Calculated properties

## InGa6Sb7 [I-4m2]
PET-MAD-S 1.6 (machine-learned potential) results
remark: without LO-TO splitting
highest zone-center phonon frequency: 225 cm-1

## Mg4InNbO8 [F-43m]
r²SCAN results
remark: doubtful
mean electron effective mass: 3.49 m_e